DFT results

r2SCAN on r2SCAN+rVV10 geometries run on silanol-terminated SiO₂ (α-cristobalite, (101) face) with 4.9 single ≡Si–OH sites per nm², surface O atom (bonded to Si, and to B of the adsorbate; 0.3 Å below the adsorbate-free surface's top heavy atom) beside the adsorbed product of the step O-BCl2* + NH3 → O-BCl(NH2)* + HCl (earlier: BCl3 binds at O-H and loses Cl as HCl), coverage = 0.61/nm2 (remark: the product may have lower forms) finished: Bader charge of O (ground state) = -1.62 e, Bader charge of O (with the core hole, counting its charge) = -0.91 e
r2SCAN on r2SCAN+rVV10 geometries run on pristine Cu(111), O atom (bonded to C, and to Cu of the surface; accepting an H bond from O) of intact adsorbed hexafluoroacetylacetone (enol), coverage = 1.14/nm2 finished: Bader charge of O (ground state) = -1.18 e, Bader charge of O (with the core hole, counting its charge) = -0.74 e, adsorbate's gain of Bader electrons with the core hole (which overstates the charge transfer) = 0.64
r2SCAN on r2SCAN+rVV10 geometries run on clean monoclinic ZrO₂(-111) slab, O atom (bonded to Mo) of intact adsorbed MoO2Cl2, coverage = 0.75/nm2 (remark: at best metastable, as a reacted form is lower) finished: Bader charge of O (ground state) = -0.74 e, Bader charge of O (with the core hole, counting its charge) = -0.49 e, adsorbate's gain of Bader electrons with the core hole (which overstates the charge transfer) = 0.40
r2SCAN on r2SCAN+rVV10 geometries run on pristine Mo(110), O atom (bonded to H, and to 3 Mo of the surface) of intact adsorbed OH, coverage = 0.89/nm2 finished: Bader charge of O (ground state) = -1.33 e, Bader charge of O (with the core hole, counting its charge) = -0.94 e, adsorbate's gain of Bader electrons with the core hole (which overstates the charge transfer) = 0.45
r2SCAN on r2SCAN+rVV10 geometries run on pristine Ru(0001), O atom (in O2Ru; bonded to Ru) of reacted RuO4 (split into O2Ru (on Ru) and 2 × O (on Ru)), coverage = 0.99/nm2 (remark: other products may be lower) finished: Bader charge of O (ground state) = -0.64 e, Bader charge of O (with the core hole, counting its charge) = -0.52 e, adsorbate's gain of Bader electrons with the core hole (which overstates the charge transfer) = 0.95
r2SCAN on r2SCAN+rVV10 geometries run on pristine W(110), O atom (bonded to C, and to 2 W of the surface; one of 2 alike) of intact adsorbed tricarbonyl(2,3-dimethylbutadiene)ruthenium, coverage = 0.88/nm2 (remark: at best metastable, as a reacted form is lower) finished: Bader charge of O (ground state) = -1.15 e, Bader charge of O (with the core hole, counting its charge) = -0.76 e, adsorbate's gain of Bader electrons with the core hole (which overstates the charge transfer) = 0.79
r2SCAN run on cubic yttrium sesquioxide, complex formed by a fluorine-on-oxygen substitution and the hydrogen interstitial, defect charge of 0 finished: Bader charge of O (mean over 2 atoms 5.6 Å from the defect's centre) = -1.46 e, Bader charge of O (one atom 6.0 Å from the defect's centre) = -1.46 e
r2SCAN on r2SCAN+rVV10 geometries run on hydroxylated monoclinic HfO2(-111), with 2.3 terminal OH and 2.3 bridging OH per nm², surface O atom (bonded to Hf, and to Si of the adsorbate; accepting an H bond from O; level with the adsorbate-free surface's top heavy atom) beside the adsorbed product of the step O-H* + SiMe3Cl → O-SiMe3* + HCl, coverage 0.76 per nm² (remark: the product may have lower forms) finished: Bader charge of O (ground state) = -1.49 e, Bader charge of O (with the core hole, counting its charge) = -0.87 e
r2SCAN run on aluminium (#225), O–vacancy complex, O adjacent to 3 Al finished: Bader charge of O = -1.75 e, Bader volume of O = 14.0 Å³
r2SCAN run on amorphous HfO₂ MIM capacitor with W(110) electrodes, O atom (bonded to 3 Hf at 2.04 to 2.27 Å; 3.5 Å into the amorphous HfO2 from the electrode's outer plane) in a stack (remark: one small model of the interface; the stack has a lower, rebuilt form) finished: Bader charge of O (ground state) = -1.38 e, gain of electrons on the atom with a core hole (in the bands within about 1 eV of the Fermi level) = -0.01
r2SCAN on r2SCAN+rVV10 geometries run on clean Si₀.₅Ge₀.₅(100)-p(2×2) with buckled dimers, O atom (bonded to H and C) of intact adsorbed acetic acid, coverage = 0.82/nm2 (remark: one random arrangement of the alloy; less sure, as electrons probably drifted into a level that the hole pulls down) finished: Bader charge of O (with the core hole, counting its charge) = -0.74 e, adsorbate's gain of Bader electrons with the core hole (which overstates the charge transfer) = 0.52
r2SCAN on r2SCAN+rVV10 geometries run on bare TiN(100), O atom (bonded to H and S, and to Ti of the surface) of intact adsorbed MeSO3H, coverage 0.86 per nm² (remark: at best metastable, as a reacted form is lower) finished: Bader charge of O (ground state) = -1.29 e, Bader charge of O (with the core hole, counting its charge) = -0.87 e, adsorbate's gain of Bader electrons with the core hole (which overstates the charge transfer) = 0.91
r2SCAN run on hafnium zirconate (#7), complex formed by a vacant zirconium site and the hydrogen interstitial, polar orthorhombic phase, Hf and Zr in alternate (001) planes, charge -3, atom: O with 1 H at 0.97 Å, 1 Hf at 2.14 Å and 1 Zr at 2.17 Å, 1.0 Å from the defect finished: Bader charge of O (ground state) = -1.38 e, change in the Bader charge of O (from the perfect crystal) = -0.06 e
r2SCAN on r2SCAN+rVV10 geometries run on hexagonal La₂O₃ with a bare (0001) surface, surface O atom (bonded to 6 La; 2.1 Å below the surface's top heavy atom; one of 9 alike) finished: Bader charge of O (ground state) = -1.43 e
r2SCAN on r2SCAN+rVV10 geometries run on hydroxylated α-Al2O3(0001), with 15.3 bridging OH per nm², surface O atom (bonded to 2 Al, and to Zr of the adsorbate; level with the adsorbate-free surface's top heavy atom; one of 2 alike) beside the adsorbed product of the step O-H* + O-ZrCl3* → (O)2ZrCl2* + HCl (earlier: ZrCl4 binds at O-H and loses Cl as HCl), coverage 0.73 per nm² (remark: the product may have lower forms) finished: Bader charge of O (ground state) = -1.43 e, Bader charge of O (with the core hole, counting its charge) = -0.86 e
r2SCAN run on wurtzite ZnO (P63mc), As on Zn's site, charge +3, atom: O with 1 As at 1.72 Å and 3 Zn at 2.21 to 2.24 Å, 1.7 Å from the defect finished: Bader charge of O (ground state) = -1.20 e, change in the Bader charge of O (from the perfect crystal) = 0.07 e
r2SCAN on r2SCAN+rVV10 geometries run on hydroxylated β-Ga₂O₃(010) surface with 5.8 terminal and 5.8 bridging OH groups per nm², O atom (in GaHO; bonded to H and Ga) of the adsorbed product of the step (O)2GaEt* + H2O → (O)2Ga(OH)* + C2H6 (earlier: GaEt3 binds at O-H and loses Et as C2H6, then the grafted group loses Et as C2H6 to another O-H), coverage = 0.73/nm2 (remark: the product may have lower forms) finished: Bader charge of O (ground state) = -1.26 e, Bader charge of O (with the core hole, counting its charge) = -0.80 e, adsorbate's gain of Bader electrons with the core hole (which overstates the charge transfer) = 0.24
r2SCAN run on indium gallium zinc oxide (#10), complex formed by an aluminum-on-gallium substitution and an aluminum-on-zinc substitution, net charge +1, row-wise ordering of Ga and Zn atoms finished: Bader charge of O (one atom 0.8 Å from the defect's centre) = -1.57 e, Bader charge of O (mean over 2 atoms 2.4 Å from the defect's centre) = -1.44 e, Bader charge of O (mean over 2 atoms 2.5 Å from the defect's centre) = -1.42 e, Bader charge of O (one atom 2.6 Å from the defect's centre) = -1.36 e, Bader charge of O (one atom 2.7 Å from the defect's centre) = -1.34 e, Bader charge of Ga (mean over 2 atoms 2.8 Å from the defect's centre) = 1.92 e
r2SCAN on r2SCAN+rVV10 geometries run on pristine Rh(111), O atom (bonded to C) of intact adsorbed COS, coverage = 1.01/nm2 (remark: at best metastable, as a reacted form is lower) finished: Bader charge of O (ground state) = -1.08 e, Bader charge of O (with the core hole, counting its charge) = -0.71 e, adsorbate's gain of Bader electrons with the core hole (which overstates the charge transfer) = 0.81
r2SCAN run on germanium, complex formed by nitrogen at a substitutional site and the oxygen interstitial, at the measured lattice, charge -1, atom: O with 2 Ge at 1.77 to 1.81 Å, part of the defect finished: Bader charge of O (ground state) = -1.21 e
r2SCAN run on Mo(110)/a-Al₂O₃/Mo(110) stack with 6.2 extra O atoms per nm², O atom (bonded to 2 Al at 1.75 to 1.79 Å and 1 Mo at 2.15 Å; 2.2 Å into the amorphous Al2O3 from the electrode's outer plane) in a stack (remark: one small model of the interface; the stack has a lower, rebuilt form) finished: Bader charge of O (ground state) = -1.60 e, gain of electrons on the atom with a core hole (in the bands within about 1 eV of the Fermi level) = -0.02
r2SCAN on r2SCAN+rVV10 geometries run on (2×1)-reconstructed Si(100) surface with one Si–OH and one Si–H per dimer, all Si–OH on the same side of the row, surface O atom (bonded to H, and to Al of the adsorbate; 0.4 Å below the adsorbate-free surface's top heavy atom) beside reacted AlMe3 (split into C2H7AlO (with OH from the slab, on O) and CH3 (on Si)), coverage = 0.85/nm2 (remark: other products may be lower) finished: Bader charge of O (ground state) = -1.44 e, Bader charge of O (with the core hole, counting its charge) = -1.05 e
r2SCAN run on orthorhombic Hf0.5Zr0.5O2 between W(001) electrodes, O atom (bonded to 1 W at 2.00 Å and 3 Zr at 2.12 to 2.44 Å; 1.9 Å into the orthorhombic Hf0.5Zr0.5O2 from the electrode's outer plane that the polarization points away from) in a stack (remark: one small model of the interface) finished: Bader charge of O (ground state) = -1.35 e, gain of electrons on the atom with a core hole (in the bands within about 1 eV of the Fermi level) = -0.01
r2SCAN run on bixbyite In2O3 (Ia-3), Al on In's site next to Si on In's site, charge +1, on the In site with 6 O at 2.18 Å and the In site with 6 O at 2.13 to 2.23 Å finished: Bader charge of O (one atom 2.7 Å from the defect's centre) = -1.39 e, Bader charge of O (one atom 3.2 Å from the defect's centre) = -1.27 e, Bader charge of In (one atom 3.4 Å from the defect's centre) = 1.93 e, Bader charge of O (one atom 3.4 Å from the defect's centre) = -1.39 e, Bader charge of O (one atom 3.5 Å from the defect's centre) = -1.48 e, Bader charge of O (one atom 3.6 Å from the defect's centre, the lower in value of 2 sorts there) = -1.41 e
r2SCAN run on tetragonal rutile tin(IV) oxide, complex formed by a gallium-on-tin substitution and the hydrogen interstitial, charge 0, atom: O with 1 Ga at 2.02 Å and 2 Sn at 2.05 to 2.06 Å, 2.0 Å from the defect finished: Bader charge of O (ground state) = -1.29 e, change in the Bader charge of O (from the perfect crystal) = 0.00 e
r2SCAN on r2SCAN+rVV10 geometries run on bare NiSi (010) substrate (Pnma axes, b < a, c), O atom (bonded to 2 Si of the surface) of reacted NO (split into N (on Ni and Si) and O (on Si)), coverage = 0.89/nm2 (remark: the thin slab distorts; the surface is metastable, as it has a lower form; other products may be lower) finished: Bader charge of O (ground state) = -1.60 e, Bader charge of O (with the core hole, counting its charge) = -0.98 e, adsorbate's gain of Bader electrons with the core hole (which overstates the charge transfer) = 0.41
r2SCAN on r2SCAN+rVV10 geometries run on gaseous trimethoxyphosphine (P(OMe)3), O atom (bonded to C and P; one of 3 alike), one molecule in free space finished: Bader charge of O (ground state) = -1.33 e, Bader charge of O (with the core hole, counting its charge) = -0.76 e, range of the initial-state O 1s shifts over the like atoms (highest less lowest) = 0.05 eV
r2SCAN on r2SCAN+rVV10 geometries run on pristine InP (110) facet, O atom (bonded to H and C) of intact adsorbed acetic acid, coverage = 0.68/nm2 (remark: less sure, as electrons probably drifted into a level that the hole pulls down) finished: Bader charge of O (with the core hole, counting its charge) = -0.76 e, adsorbate's gain of Bader electrons with the core hole (which overstates the charge transfer) = 0.29
r2SCAN run on 4H-carborundum, complex formed by an arsenic-on-silicon substitution and the oxygen interstitial, 4H polytype, charge +1, on the Si site with 4 C at 1.88 to 1.89 Å and the C site with 4 Si at 1.88 to 1.90 Å, atom: O with 1 C at 1.38 Å and 2 Si at 1.60 to 2.05 Å, part of the defect finished: Bader charge of O (ground state) = -1.47 e
r2SCAN run on an extra O atom in amorphous Ru70Ta30, in one cell, at the most stable site, with nearby atoms Ta 2.06, Ta 2.07, Ta 2.13, Ru 2.14, Ru 2.23 Å away (remark: a learned potential made the glass) finished: Bader charge of O = -1.23 e, rough partial volume of O = 5.7 Å³, largest displacement of a host atom (one of Ta) = 0.37 Å
r2SCAN on r2SCAN+rVV10 geometries run on AlN(0001), with NH2 on three in four of the top Al atoms and NH3 on the rest, O atom (bonded to Mo; accepting an H bond from N; one of 2 alike) of intact adsorbed MoO2Cl2, coverage 1.00 per nm² (remark: the slab has an unscreened polarization field; less sure, as electrons probably drifted into a level that the hole pulls down) finished: Bader charge of O (with the core hole, counting its charge) = -0.56 e, adsorbate's gain of Bader electrons with the core hole (which overstates the charge transfer) = 0.32
r2SCAN on r2SCAN+rVV10 geometries run on pristine Ir(111), O atom (bonded to C and Si; one of 2 alike) of intact adsorbed Si(OEt)4, coverage = 0.98/nm2 finished: Bader charge of O (ground state) = -1.39 e, Bader charge of O (with the core hole, counting its charge) = -0.79 e, adsorbate's gain of Bader electrons with the core hole (which overstates the charge transfer) = 0.36, range of the initial-state O 1s shifts over the like atoms (highest less lowest) = 0.13 eV